DFT results

Formula  Symmetry  System  Functional  Surface energy σ [J/m^2]
(11-20)-oriented CsAcTe2 surface  R-3m  film 7.2 angstroms in thickness  PET-OMat-S (machine-learned potential)  0.4